First-principles data

Li4Cu2AsP (Pmn21) | r²SCAN, harmonic | r2SCAN-calculated lowest optical vibrational frequency at Γ (minus sign for imaginary modes) 60 cm^-1 | ω_max(Γ) (r2SCAN, no LO-TO splitting) 439 cm^-1 | minimum r2SCAN phonon frequency at cell-doubling zone-boundary points (negative if imaginary) 34 cm^-1 | frequency of the leading phonon instability in r²SCAN (negative, 0 if no mode is unstable) 0 cm^-1 | maximum phonon wavenumber at the r2SCAN level 439 cm^-1 | centre of gravity of the r²SCAN vibrational density of states 230 cm^-1
BaAg2GeS4 (#121) | r²SCAN, harmonic | r2SCAN-calculated lowest optical vibrational frequency at Γ (minus sign for imaginary modes) -12 cm^-1 | ω_max(Γ) (r2SCAN, no LO-TO splitting) 389 cm^-1 | minimum r2SCAN phonon frequency at cell-doubling zone-boundary points (negative if imaginary) 20 cm^-1 | frequency of the leading phonon instability in r²SCAN (negative, 0 if no mode is unstable) -12 cm^-1 | maximum phonon wavenumber at the r2SCAN level 409 cm^-1